{"compound": "amorphous InGaZnO4 of low density (4.75 g/cm³)", "system": "O atom (bonded to 1 In, 1 Ga and 2 Zn; 3.73 Å from the defect) at an O vacancy holding two H (charge +2; as one H on metal and a hydroxyl; the missing O was bonded to 2 In and 1 Zn; nearest metals In at 2.0 Å, Zn at 2.5 Å, Zn at 2.8 Å, Zn at 3.7 Å and Ga at 4.0 Å)", "method": "r2SCAN meta-GGA", "remark": "not checked against measurements; a learned potential made the glass; includes a lasting rearrangement of the glass; without the cell's charged background, about 0.2 eV higher per unit of positive charge; with the core hole its sign may differ", "ΔEB(O 1s, initial state) with respect to the pristine-film O average [eV]": 0.57, "O 1s binding energy shift without final-state effects, relative to the same atom in the absence of the defect [eV]": 0.15}
{"compound": "beta-Si3N4", "space_group": "P63/m", "system": "interstitial H next to interstitial H, charge 0, C3h symmetry", "method": "PBEsol at r²SCAN's lattice", "d(H–H) at the defect [Å]": 0.758}
{"compound": "gaseous Mo(C4H6)(CO)⁺", "system": "cation of: (butadiene)(carbonyl)molybdenum", "method": "ωB97M-V//ωB97X-D3(BJ)", "remark": "a ground state's spin is unsure", "multiplicity of the electronic ground state": 2}
{"compound": "H-terminated Al0.25Ga0.75N(0001) apart from the reaction site", "system": "reaction CH3* + H* → CH4(g) (recombinative desorption) at two neighbouring top atoms (Ga-CH3 and Ga-H), H on three top atoms in four, 1.04 nm² cell", "method": "transition-state theory on HSE06-D3(BJ)//r²SCAN+rVV10", "remark": "r2SCAN+rVV10 missed its lab check on barriers; one random arrangement of the alloy", "log10[k(700 °C)/s⁻¹]": -0.3, "log10[k(900 °C)/s⁻¹]": 2.0, "log10[k(1100 °C)/s⁻¹]": 3.6}
{"compound": "bare Au(111)", "system": "ordered monolayer of the thiol C7H8S (R-SH → RS* + ½ H2, R = benzyl)", "method": "r²SCAN+rVV10 on rev-vdW-DF2 geometries", "remark": "not checked against measurements; without the metal adatoms that real thiolates bind; without the herringbone reconstruction; a small difference, which magnifies errors", "reaction energy per additional molecule as coverage goes from 3.43 to 3.92 nm⁻² (negative if favourable) [eV]": -0.9, "reaction energy per additional molecule as coverage goes from 3.92 to 4.58 nm⁻² (negative if favourable) [eV]": -1.5}
{"compound": "isolated neutral Sr–Hg diatomic system", "system": "lowest electronic state found, head-on collision, by centre-of-mass energy", "method": "scalar-relativistic r²SCAN", "remark": "not checked against measurements", "distance of closest approach at 1000 eV [Å]": 0.724, "distance of closest approach at 3000 eV [Å]": 0.526}
{"compound": "pristine iridium (111) substrate", "system": "C atom (bonded to H and 2 C, and to Ir of the surface) of intact adsorbed acetylacetone (enol), coverage 0.98 per nm²", "method": "r²SCAN on r²SCAN+rVV10 geometries", "Bader charge on C in the ground state [e]": -0.07, "C Bader charge (core-hole state, incl. hole charge) [e]": -1.14, "core-hole-induced increase in the adsorbate's Bader electron count (overestimates CT)": 0.85}
{"compound": "Rh(hfac)(CO)2 adsorbed on Rh(211)", "system": "hfac: hexafluoroacetylacetonate", "method": "rev-vdW-DF2", "change in zero-point energy upon adsorption [eV]": -0.12, "net Bader charge of the adsorbate [e]": -0.89, "ΔΦ upon adsorption (1 adsorbate per 1.78 nm²) [eV]": 0.57, "largest harmonic frequency of the adsorbed species [cm-1]": 3068}
{"compound": "bare NiAl(110)", "system": "HfCl4 adsorbed on a full inhibitor layer of aniline (bound by aniline → C6H6N* + ½ H2; 4.3 per nm²), 0.92 nm² cell", "method": "r²SCAN+rVV10", "nearest-neighbour distance from the molecule's Hf to inhibitor C [Å]": 3.03, "elevation of the precursor's Hf above the highest non-hydrogen atom of the undisturbed layer [Å]": 2.1, "net charge of the adsorbed molecule by Bader charge analysis [e]": -0.03}
{"compound": "Si in place of Al at the 180° domain wall on (21-30) in wurtzite AlN", "system": "an IDB* with a kink every 2½ cells, whose step moves those kinks, charge +1, one defect per 82 Å² of wall", "method": "LDA on r²SCAN+rVV10 geometries", "remark": "not checked against measurements; uncorrected for its images' field, which can attract the wall", "easier-direction activation barrier for a domain-wall step across the defect [eV]": 1.520, "energy barrier for the DW to step through the point defect, hard direction of motion [eV]": 1.521, "overall DW propagation barrier across the defect site (easier direction) [eV]": 1.526, "overall activation energy for the domain wall to cross the defect, harder direction [eV]": 1.590}
{"compound": "interstitial H in amorphous In-Ga-Zn oxide (In:Ga:Zn = 1:4:1)", "system": "174-atom sample no. 6, Fermi level at the conduction band minimum, against ½H2", "method": "r2SCAN meta-GGA", "remark": "a learned potential made the glass; not checked against measurements", "E_f at the most stable site (q = +1) [eV]": -0.94, "formation energy at the energetically preferred site for net charge -1, taking only the hydride form for the -1 state [eV]": 0.23}
{"compound": "Si0.5Ge0.5(100)-(2×1) with H-capped dimers (one H per dimer atom) and adsorbed CH2", "system": "coverage 0.82 per nm², intact", "method": "RPBE-D3//r²SCAN+rVV10", "remark": "not checked against measurements; one random arrangement of the alloy; at best metastable, as a reacted form is lower in r2SCAN+rVV10; a bond of the surface opens", "adsorbate binding energy Eb (more negative = stronger binding) [eV]": -3.80}
{"compound": "BeO", "space_group": "P63mc", "system": "I2 stacking fault on (0001), under 2% compressive biaxial strain in the plane", "method": "LDA on r²SCAN geometries", "remark": "not checked against measurements", "fault energy per unit area [mJ/m²]": 45.5}
{"compound": "gas-phase dissociation MnMe(CO)3⁻ → Mn(CO)3 + CH3⁻", "method": "ωB97M-V//ωB97X-D3(BJ)", "remark": "not checked against measurements; the double hybrid and the other functionals disagree", "0 K dissociation energy [eV]": 3.59}
{"compound": "first transition state for hydrolysis of the Ge-O bond of the GeO2 cluster model Ge(OH)2F-OGe(OH)3 in aqueous solution", "system": "3 further explicit waters, in pure water, associative path; at this point: Ge-O forms", "method": "B3LYP-D4/C-PCM", "internuclear distance of the scissile Ge–O bond to the leaving group [Å]": 1.760, "magnitude of the imaginary frequency ν‡ [cm-1]": 86, "d(Ge–O) of the forming bond [Å]": 2.799, "forming bond–leaving group bond angle [deg]": 82}
{"compound": "clean (0001) surface of ruthenium", "system": "reaction [C2H5O]* + MoO2Cl2 → Cl* + [C2H5O]MoO2Cl at a full inhibitor layer of ethanol (bound by EtOH → C2H5O* + ½ H2; 5.7 per nm²), 1.57 nm² cell", "method": "rev-vdW-DF2//r²SCAN+rVV10", "remark": "not checked against measurements", "final-state energy with products adsorbed, relative to reactants at infinite separation [eV]": -0.92, "overall reaction energy, separated reactants to separated products [eV]": -0.10}